1. rhombohedral ZnInGaO4 [R3m], chromium replacing gallium (CrGa), ordered host, defect charge +1, spin moment 2 μB per defect, carrier scattering of phonons omitted, defect density 1E20/cm³, 300 K, single-mode RTA: PBEsol (partly with r²SCAN force constants) + T-matrix and Boltzmann transport (remark: the same calculation in r2SCAN missed its lab check on dopants that give free carriers; the defect's scattering is probably a little low; leaves out scattering by the defect's spin or reorientation; the real, disordered material conducts heat much less well) phonon mean free path (below which 50% of the heat is carried) 170 nm